At the HSE06 on r2SCAN geometries level, an O atom (bonded to 1 In and 2 Ga; 2.50 Å from the defect) at an O vacancy holding two H (charge +2; as one H on metal and a hydroxyl; the missing O was bonded to 3 In and 1 Ga; nearest metals In at 2.1 Å, In at 2.2 Å, Ga at 2.3 Å, In at 2.4 Å and Ga at 3.4 Å) in amorphous-phase InGaZnO4 (remark: such values missed their lab check; a learned potential made the glass) shows a ¹⁷O quadrupolar coupling constant C_Q of 6.58 MHz.